Calculated properties

| Compound | Symmetry | System | Method | Remark | Result |
|---|---|---|---|---|---|
| In2O3 (Ia-3) with Br on 2.08% of the O sites (9.5×10²⁰ cm⁻³) | - | periodic array of neutral dopants, at the undoped r2SCAN lattice, no spin-orbit coupling | LAK on r2SCAN geometries | the same calculation in HSE06 missed its lab check | computed change in the band gap (undoped host with as many electrons in jellium) -0.006 eV; rise of the absorption edge (undoped host with as many electrons in jellium) 1.180 eV; optical effective mass (undoped host with as many electrons in jellium) 0.392 m_e; unscreened plasma energy (undoped host with as many electrons in jellium) 1.83 eV |
| F on O's site in amorphous In-Zn oxide (In:Zn = 2:1) | - | at an O site originally bonded to Zn at 1.89 Å, Zn at 1.98 Å, In at 2.15 Å, In at 2.18 Å, Fermi level at the conduction band minimum, against ½F2 and ½O2 | DFT (r2SCAN) | a learned potential made the glass; not checked against measurements; one site in one model; includes a lasting rearrangement of the glass | formation energy (charge +1) -1.90 eV |
| the gas-phase ligand exchange SiH3F + BH3 → SiH4 + BH2F | - | - | transition-state theory with Eckart tunneling on PBE0-D3(BJ)//ωB97X-D3(BJ) | not checked against measurements | log10 of the rate constant in cm³ molecule⁻¹ s⁻¹ (100 °C, high-pressure limit) -17.8; log10 of the rate constant in cm³ molecule⁻¹ s⁻¹ (200 °C, high-pressure limit) -16.7; log10 of the rate constant in cm³ molecule⁻¹ s⁻¹ (300 °C, high-pressure limit) -15.9; log10 of the rate constant in cm³ molecule⁻¹ s⁻¹ (400 °C, high-pressure limit) -15.4 |
| gas-phase dissociative electron attachment e⁻ + PdF(acac) → Pd(acac)⁻ + F | - | acac: acetylacetonato | ωB97M-V//ωB97X-D3(BJ) | not checked against measurements | thermochemical threshold energy at 0 K 2.60 eV |
| a-InGaZnO (In:Ga:Zn = 1:3:6) | - | Zn atom (bonded to 5 O; to 6 O without the defect; 3.46 Å from the defect) at an O vacancy with one H 2.4 Å away (charge -1; as H on metal; the missing O was bonded to 2 In, 1 Ga and 1 Zn; the metals nearest to the vacant site are In at 1.7 Å, Ga at 1.9 Å, Zn at 2.3 Å, In at 2.6 Å and Zn at 3.4 Å) | LAK on r2SCAN geometries | such values missed their lab check; a learned potential made the glass; it may ionize in a larger cell; metals trap two of the electrons, and in HSE06 such forms are almost never as stable as charge +1 | quadrupole coupling C_Q of ⁶⁷Zn -18.6 MHz |
| gallium nitride (GaN) | - | Fe incorporated on the Ga sublattice neighboring F incorporated on the N sublattice (Fe_Ga–F_N), charge +2, spin 5/2, about Cs symmetry, nucleus: Ga with 4 N at 1.94 to 1.95 Å, 3.23 Å from the atom with the most spin | r2SCAN on HSE06 geometries | - | quadrupole coupling eQVzz/h of ⁶⁹Ga -6.31 MHz; net spin on the atom (in its Voronoi cell) 0.015 electrons |
| alpha-quartz SiO2 | P3221 | F on O's site next to interstitial H, net spin 1 μB at charge -1 and 0 μB at charge -2 | HISS | it has rearranged away from the named sites; one charge is never the lowest (negative U); the pair isn't bound at some charges; this method missed its lab check | transition level above valence band (-1/-2) 7.09 eV; transition level below conduction band (-1/-2) 1.88 eV |
| amorphous In-Zn-O with In:Zn = 1:2 | - | O atom (bonded to 2 In and 1 Zn; to 3 In and 1 Zn without the defect; 3.19 Å from the defect) at an O vacancy holding one H (charge -1; as H on metal; the missing O was bonded to 4 Zn; nearest metals Zn at 1.6 Å, Zn at 1.6 Å, Zn at 1.8 Å, Zn at 2.1 Å and Zn at 3.3 Å) | LAK on r2SCAN geometries | such values missed their lab check; a learned potential made the glass; it may ionize in a larger cell; metals trap two of the electrons, and in HSE06 such forms are almost never as stable as charge +1 | quadrupole coupling C_Q of ¹⁷O 2.57 MHz |
| pristine (001) facet of m-HfO₂ | - | Ge atom (bonded to 4 H) of intact adsorbed GeH4, θ = 0.95 nm⁻² | r2SCAN+rVV10 | the surface is metastable, as it has a lower form; at best metastable, as a reacted form is lower | shortest bond length Ge-H 1.51 Å; longest bond length Ge-H 1.56 Å; height above the adsorbate-free surface's top heavy atom 2.1 Å |
| W(001)/o-Hf₀.₅Zr₀.₅O₂/W(001) capacitor with an excess of 6.0 O/nm² | - | Zr atom (bonded to 7 O at 2.04 to 2.49 Å; 2.9 Å from the defect's centre; 2.4 Å into the orthorhombic Hf0.5Zr0.5O2 from the electrode's outer plane that the polarization points towards) at a W vacancy (in the electrode's outer plane that the polarization points towards) in a stack | r2SCAN ΔSCF | atoms' shifts narrowly missed their lab check; one small model of the interface; the stack has a lower, rebuilt form; includes a wider rearrangement of the stack; atoms move off their sites; a final state screened by an electron from the metal, up to 1 eV under the poorly screened one; the oxide's binding energies are probably too high | difference of the Zr 3d binding energy from that of gaseous ZrF4 (the solid's counted from the Fermi level, and the gas's from the vacuum level) -8.87 eV |
| SiHCl₃* → SiHCl₂* + Cl* elementary reaction on Si-terminated Mo₃Si ((110) facet) with an Cl precoverage of 8.9 per nm² | - | simulation cell of 1.35 nm² in the surface plane | harmonic transition-state theory on r2SCAN+rVV10//rev-vdW-DF2 | the same calculation in rev-vdW-DF2 missed its lab check on clean surfaces' barriers; the layer rearranges into a higher form than its reference, and a lower one may exist; the saddle has no imaginary mode on a rigid slab; the surface itself rearranges; DFT didn't follow the whole path; the saddle is mainly another motion than the bond's breaking | log10 of the backward rate constant in s⁻¹ (300 °C, per site at unit coverages) 0.7 |
| a-InGaZnO (In:Ga:Zn = 3:1:1) | - | Ga atom (bonded to 4 O; 2.57 Å from the defect) at interstitial H (charge +1; as a hydroxyl; nearest metals In at 2.5 Å, Ga at 2.6 Å, In at 2.7 Å, In at 2.7 Å and In at 2.7 Å) | LAK on r2SCAN geometries | such values missed their lab check; a learned potential made the glass | quadrupole coupling C_Q of ⁷¹Ga -10.4 MHz |
| c-BN | - | H interstitial neighboring a B vacancy defect (Hᵢ–Vac_B), charge 0, spin 1, about C3v symmetry, nucleus: B with 4 N at 1.51 to 1.58 Å, 1.51 Å from the atom with the most spin, mean of 3 alike | r2SCAN on HSE06 geometries | in a test radical the isotropic part was over 25% off the all-electron value | isotropic ¹¹B hyperfine coupling a -9.53 MHz; axial ¹¹B hyperfine coupling b (A∥ = a + 2b) 1.00 MHz |
| bare 4H-SiC(11-20) | - | Si atom (in SiH3; bonded to 3 H, and to C of the surface) of reacted SiH4 (split into SiH3 (on C) and H (on Si)), coverage 0.93 per nm² | PBEsol ΔSCF on r2SCAN+rVV10 geometries | its lab check passed, but had no case like this; other products may be lower | core-level Si 2p3/2 binding energy (from the vacuum level of the adsorbate-free surface, calibrated to one measured line) 106.40 eV; core-level Si 2p3/2 binding-energy shift (relative to the substrate's own line) 0.83 eV |
| surface reaction AlH₃F* + ZrF₃* → ZrHF₃* + AlH₂F* on an Al-terminated (110) slab of D0_23 ZrAl₃ | - | - | rev-vdW-DF2 | this method missed its lab check | activation barrier from the separately adsorbed reactants 0.30 eV |
| hafnium nitride (HfN) | Fm-3m | Nb diffusion by exchange with a vacancy, substitutional on the Hf site, paired with V_Hf | RPBE on r2SCAN geometries | not checked against measurements | solute-vacancy binding energy (positive if they attract) 0.04 eV |
| bare (10-10)-oriented AlN surface | - | ordered monolayer of the phosphonic acid C6H6F9O3P (R-PO(OH)2 → RPO3H* + H*, R = 1H,1H,2H,2H-perfluorohexyl, H* on a surface anion), grafting density 3.24 molecules/nm², 1 per simulation cell | rev-vdW-DF2 | this kind of calculation missed its lab check; such changes were mostly too negative; protons moved, so the layer isn't quite the equation's product | change in work function on coating (the step in the vacuum level, with no band bending) 2.59 eV |
| gaseous NbMe3 | - | name: trimethylniobium | binary-encounter-Bethe (BEB) theory on Hartree-Fock orbitals with an ωB97M-V threshold | not checked against measurements | total electron-impact ionization cross section at 8 eV 0.125 Å² |
| beta-Si₃N₄ | - | Tc incorporated on the Si sublattice (Tc_Si), charge +2, spin 1/2, about Cs symmetry, nucleus: Si with 4 N at 1.71 to 1.78 Å, 3.02 Å from the atom with the most spin, mean of 2 alike | DD-PBE0 on HSE06 geometries | - | net spin on the atom (in its Voronoi cell) 0.008 electrons |
| intact Si-O bond near the interface of HfO₂/SiO₂ on Si(110) | - | 1.0 Å into the amorphous SiO2 from interface 1, the upper (110) face of Si against SiO2, total charge 0, reaction: among the atoms of Si-O + H2, a step that breaks H-H and forms O-H and Si-H | HISS + transition-state theory with a kT/h prefactor | one path at one site in one model; a more direct path may be much lower; may include a change elsewhere in the stack; the reactants have a lower arrangement; not checked against measurements | log10 of the zero-point-corrected forward rate per second (at 125 °C) -7.9; log10 of the zero-point-corrected forward rate per second (at 400 °C) 0.8 |
| monoclinic (P21/c) ZrO2 with Sr on 3.12% of the cation sites and Nb on 6.25% of the cation sites | - | stress-free, one quasi-random Zr29Nb2SrO64 cell | r2SCAN+rVV10 | - | effective coordination number of Nb 6.6; mean bond length of Nb 2.048 Å; effective coordination number of Zr 6.7; mean bond length of Zr 2.142 Å; effective coordination number of Sr 6.8; mean bond length of Sr 2.377 Å |
| rhombohedral LaAlO3 | R-3c | Co on Al's site, net spin 0 μB at charge 0 and 1 μB at charge -1, in a metastable form at charge -1 | HISS | a lower electronic state was found; this method missed its lab check | transition level above valence band (0/-1) 3.46 eV; transition level below conduction band (0/-1) 2.70 eV |
| P21/c monoclinic phase of Hf₀.₅Zr₀.₅O₂ with Eu dopants at 18.8% of cation sites and charge-neutralizing O vacancies at 4.69% of sites | - | stress-free, Hf₁₃Zr₁₃Eu₆O₆₁ SQS supercell, one configuration | r2SCAN+rVV10 | not checked against measurements; the polar phase is strongly distorted; a more distorted form of the stress-free polar phase is lower | energy relative to the polar Pca21 phase -5.0 meV per formula unit |
| reaction Ti(N(CH3)2)4* → Ti(N(CH3)2)3* + N(CH3)2* on Si-terminated C54-TiSi2(111) precovered with 7.7 CH3 per nm² | - | simulation cell of 1.82 nm² in the surface plane | RPBE//rev-vdW-DF2 | the barrier may be too high, as the path starts above the reactants' lowest state; the surface itself rearranges; the layer rearranges into a higher form than its reference, and a lower one may exist; the clean surface was searched harder than the layer; it binds differently on the clean surface | energy of the transition state less that on the clean surface, both relative to the gas 3.50 eV |
| one F atom on free-standing graphene with a six-atom hole (one ring) whose 6 rim atoms each carry one F | - | where it lands | HSE06-D3(BJ) on r2SCAN+rVV10 geometries | - | net spin moment 1 μB |
| Ga₂O₃ in the amorphous phase | - | Ga atom (bonded to 5 O and 1 H; to 5 O without the defect; 2.05 Å from the defect) at interstitial H (charge -1; as H on metal; nearest metals Ga at 1.6 Å, Ga at 2.0 Å, Ga at 3.1 Å, Ga at 3.6 Å and Ga at 3.6 Å) | DFT (r2SCAN) | not checked against measurements; a learned potential made the glass; usually not the lowest form at this charge; without the cell's charged background, about 0.2 eV higher per unit of positive charge; with the core hole its sign may differ | initial-state Ga 1s binding-energy shift (relative to its element's mean in the defect-free film) -0.02 eV; initial-state Ga 1s binding-energy shift (relative to the same atom without the defect) -0.39 eV |
| clean silver (111) surface | - | ordered monolayer of the sulfonic acid C6H6O3S (R-SO3H → RSO3* + ½ H2, R = phenyl) | rev-vdW-DF2 | not checked against measurements; a small difference, which magnifies errors | reaction energy per added molecule (on going from 3.47 to 3.97 per nm², negative if favourable) -1.8 eV; reaction energy per added molecule (on going from 3.97 to 4.63 per nm², negative if favourable) -1.7 eV |
| a-InGaZnO (In:Ga:Zn = 10:1:1) | - | In atom (bonded to 6 O; 3.89 Å from the defect) at interstitial H (charge -1; as a hydroxyl; nearest metals Ga at 2.5 Å, In at 2.7 Å, In at 2.9 Å, In at 2.9 Å and In at 2.9 Å) | DFT (r2SCAN) | not checked against measurements; a learned potential made the glass; metals trap two of the electrons, and in HSE06 such forms are almost never as stable as charge +1; without the cell's charged background, about 0.2 eV higher per unit of positive charge; with the core hole its sign may differ | initial-state In 1s binding-energy shift (relative to its element's mean in the defect-free film) -1.12 eV; initial-state In 1s binding-energy shift (relative to the same atom without the defect) -0.17 eV |
| theta-Al₂O₃ | - | interstitial Ru (Ruᵢ) diffusion, path: the lowest for long-range travel along one line, charge +1 | DFT-PBEsol | the supercell may bias an open shell's anisotropy; not checked against measurements | lowest principal value of the saddle's elastic dipole less the ground state's orientation average (positive if it expands the crystal) -0.7 eV; middle principal value of the saddle's elastic dipole less the ground state's orientation average (positive if it expands the crystal) 1.9 eV; highest principal value of the saddle's elastic dipole less the ground state's orientation average (positive if it expands the crystal) 7.4 eV |
| amorphous In-Ga-Zn oxide (In:Ga:Zn = 2:1:2) | - | nearest metal to an H on metal at an O vacancy holding one H (charge -1; with two electrons trapped on metals) | LAK on r2SCAN geometries | such values missed their lab check; a learned potential made the glass; some sites may ionize in a larger cell; most sites are probably less stable than at charge +1 | size of the quadrupole coupling C_Q of ⁶⁷Zn (mean over 7 sites where that is Zn) 24.6 MHz; size of the quadrupole coupling C_Q of ⁶⁷Zn (lowest of 7 sites where that is Zn) 7.6 MHz; size of the quadrupole coupling C_Q of ⁶⁷Zn (highest of 7 sites where that is Zn) 31.7 MHz; scatter (1σ) of the size of the quadrupole coupling C_Q of ⁶⁷Zn (over 7 sites where that is Zn) 9.6 MHz |
| amorphous In-Ga-Zn oxide (In:Ga:Zn = 1:4:1) | - | O atom (bonded to 2 In and 2 Ga; 3.77 Å from the defect) at interstitial H (charge +1; as a hydroxyl; nearest metals Zn at 2.4 Å, Ga at 2.6 Å, In at 2.7 Å, Ga at 2.9 Å and Ga at 3.3 Å) | LAK on r2SCAN geometries | such values missed their lab check; a learned potential made the glass | quadrupole coupling C_Q of ¹⁷O -1.40 MHz |
| Ni(111) with 1.2×10¹⁴ cm⁻² Cl adsorbed on the terrace | - | etch step *NiCl + *Cl → NiCl2(g) (the Ni is an adatom, and takes Cl from the terrace), lateral cell area of 0.83 nm² | r2SCAN+rVV10 | - | Ni-Cl distance at the transition state (a bond that the reaction forms) 2.69 Å; Ni-Cl distance at the transition state (a bond that the reaction breaks, shorter of two) 2.51 Å; Ni-Cl distance at the transition state (a bond that the reaction breaks, longer of two) 2.51 Å; lower bound on the transition state's imaginary frequency 91 cm-1 |